Computed values

[RPBE//rev-vdW-DF2] the reaction SiH3SiH2* → SiH3* + SiH2* on Si-terminated tetragonal MoSi2(112) (remark: not checked against measurements): ΔE of reaction with adsorbates at infinite separation = -0.38 eV
[HSE06-D3(BJ)//r²SCAN+rVV10] amorphous Si3N4 film surface with NH2 and NH site densities of 4.3 and 4.3 nm⁻², respectively, reaction N-H* + Ru(dmpd)2 → N-Ru(dmpd)* + Hdmpd (Ru(dmpd)2 = bis(2,4-dimethylpentadienyl)ruthenium), 1.16 nm² surface unit cell (remark: not checked against measurements; its edge-sharing tetrahedra may be unusually reactive; one patch of a glass that a learned potential made; the slab has a lower form): reaction energy from the separated reactants to the adsorbed products = -0.21 eV, reaction energy from the separated reactants to the separated products = 1.12 eV, overall energy change from isolated reactants to isolated products (with annealing of the surface) = 1.01 eV, ΔE_des (gaseous product) = 1.34 eV
[rev-vdW-DF2] the reaction Al(N(CH3)2)2(CH3O)* → Al(N(CH3)2)2* + CH3O* on Al-terminated Al3Ta(110) (remark: this method puts whole depositions too far uphill): ΔE of reaction with adsorbates at infinite separation = 0.56 eV
[rev-vdW-DF2] Al(CH2CHCH2)Cl2(ads) → Al(CH2CHCH2)Cl(ads) + Cl(ads) on IrAl(110) with mixed Al/Ir termination (remark: this method puts whole depositions too far uphill): ΔE of reaction with adsorbates at infinite separation = 0.07 eV
[rev-vdW-DF2] TiBr* → Ti* + Br* on the Si-terminated C49-TiSi2(021) surface (a < c < b) (remark: this method puts whole depositions too far uphill): ΔE of reaction with adsorbates at infinite separation = 0.62 eV
[r²SCAN+rVV10//rev-vdW-DF2] the reaction CH3CH(CH)NC(CH3)N* + O* → CH3CH(C)NC(CH3)N* + OH* on Co(0001) (remark: not checked against measurements): ΔE of reaction with adsorbates at infinite separation = 0.51 eV
[r²SCAN+rVV10] amorphous SiOₓ with x = 1.75 (modelled as Si40O70), reaction Si-O + NH3 → Si-NH2 + H-O of one molecule with one Si-O bond, at one 1.63 Å bond picked for a low transition state, with the attacked Si bonded to 4 O, and the leaving O to 2 Si at an angle of 140° to the bond (remark: this method missed its lab check on reaction energies; the glass is a bond-switching model): product-state energy with the free molecule plus empty glass as the zero of energy (negative = more stable) = -0.03 eV
[rev-vdW-DF2//r²SCAN+rVV10] AlOF (amorphous), ligand transfer F* + AlCl(CH3)2 → CH3* + AlFCl(CH3), which hands CH3 to a top Al atom (originally bonded to 4 F and 2 O), surface unit cell of 1.39 nm² (remark: not checked against measurements; one site of one small amorphous model; the starting site has a lower form): reaction energy from the separated reactants to the separated products = 0.36 eV, reaction energy from the separated reactants to the adsorbed products, before desorption = -1.51 eV, energy to desorb the gaseous product = 1.86 eV
[r²SCAN+rVV10//rev-vdW-DF2] the reaction Al(CH3)2ClF* → Al(CH3)2Cl* + F* on Al-terminated γ-TiAl(110) (remark: this method puts whole depositions too far uphill; the slab's lower magnetic state isn't used): ΔE of reaction with adsorbates at infinite separation = 0.36 eV
[RPBE//rev-vdW-DF2] bond scission in adsorbed CCCC to give 2 C2* on the Al/Co-terminated surface of CoAl(110) (remark: not checked against measurements; the program warned about an electronic state): ΔE of reaction with adsorbates at infinite separation = 0.47 eV
[rev-vdW-DF2] the reaction (CH3)3CNH2* → CH3C(CH2)(CH3)NH2* + H* on Mo/N-terminated β-Mo2N(001) (remark: not checked against measurements): ΔE of reaction with adsorbates at infinite separation = -0.20 eV
[rev-vdW-DF2//r²SCAN+rVV10] amorphous WO3 with an OH density of 4.1 nm⁻², as a model of native W oxide, reaction O-H* + Ru(tmm)(CO)3 → O-Ru(CO)3(tmm·H)* (Ru(tmm)(CO)3 = tricarbonyl(trimethylenemethane)ruthenium) at a full inhibitor layer of (dimethylamino)trimethylsilane (bound by SiMe3(NMe2) + H* → SiC3H9* + C2H7N; 2.7 per nm²), less one molecule per cell,, 1.46 nm² surface unit cell (remark: not checked against measurements; one patch of a glass that a learned potential made): reaction energy from the separated reactants to the adsorbed products = 1.40 eV
[optB88-vdW//rev-vdW-DF2] surface reaction RuH2(ads) + H(ads) → RuH(ads) + H2(ads) on Ru(0001) (remark: this method puts whole depositions too far uphill): ΔE of reaction with adsorbates at infinite separation = 0.56 eV
[r²SCAN+rVV10] Si2N2O in the amorphous state, reaction Si-O + HF → Si-F + H-O of one molecule with one Si-O bond, single site chosen for a low-energy transition state: bond length 1.63 Å, Si under attack with 3 O and 1 N neighbors, departing O with 2 Si neighbors and a bond angle of 120° (remark: this method missed its lab check on reaction energies; a learned potential made the glass; the attacked bond doesn't fully break): product-state energy with the free molecule plus empty glass as the zero of energy (negative = more stable) = -1.10 eV
[r²SCAN on r²SCAN+rVV10 geometries] organosilicate glass (SiCOH) with CH2 as a quarter of its bridges (modelled as Si32C16O48H32), reaction Si-C + H2 → Si-H + H-C of one molecule with one Si-C bond, at one 1.88 Å bond picked as typical, with the attacked Si bonded to 2 O and 2 C, and the leaving C to 2 H and 2 Si at angles of 107°, 108° and 118° to the bond (remark: the same calculation in r2SCAN+rVV10 missed its lab check on reaction energies; the glass is a bond-switching model): product-state energy with the free molecule plus empty glass as the zero of energy (negative = more stable) = 0.46 eV
[rev-vdW-DF2] surface reaction RhI3* → RhI2* + I* on the Si-terminated MnP-type RhSi(011) surface (axes b < a < c) (remark: this method puts whole depositions too far uphill): ΔE of reaction with adsorbates at infinite separation = -0.45 eV